Relaxed structures from a DFT study of an SnS-type monolayer of SnSe; at -2% strain along the armchair axis with the other axis held

They can include metastable forms, forms that only their symmetry keeps from distorting, and reference structures, such as a clean host or a free molecule. Many lattices were held, and may come from another functional.

A free-standing sheet (2 Se and 2 Sn atoms), relaxed in r2SCAN+rVV10:
4
Lattice="4.3917 0 0 0 4.1758 0 0 0 17" pbc="T T F"
Se 1.104 0 6.785
Sn 2.631 2.088 7.676
Sn 4.355 0 9.324
Se 1.49 2.088 10.215

A free-standing sheet (2 Se and 2 Sn atoms), relaxed in r2SCAN:
4
Lattice="4.5164 0 0 0 4.158 0 0 0 17" pbc="T T F"
Se 1.157 0 6.792
Sn 2.687 2.079 7.704
Sn 4.497 0 9.296
Se 1.511 2.079 10.208

A free-standing sheet (2 Se and 2 Sn atoms), relaxed in PBEsol:
4
Lattice="4.1517 0 0 0 4.2372 0 0 0 17" pbc="T T F"
Se 0.958 0 6.796
Sn 2.524 2.119 7.582
Sn 4.08 0 9.418
Se 1.494 2.119 10.204

A free-standing sheet (2 Se and 2 Sn atoms), relaxed in LDA:
4
Lattice="4.1134 0 0 0 4.1981 0 0 0 17" pbc="T T F"
Se 0.939 0 6.817
Sn 2.514 2.099 7.572
Sn 4.029 0 9.428
Se 1.491 2.099 10.183
